- Rb2MnTe2 (space group Ibam), (110) surface: DFT-r2SCAN surface energy per unit area 0.19 J/m²